LiLaO2 [R-3m, #166]
functional: r2SCAN+U
quadrupole coupling of ⁷Li: 0.723 MHz

KLiO [Cmce, #64]
functional: r2SCAN+U
quadrupole coupling of ⁷Li: 0.610 MHz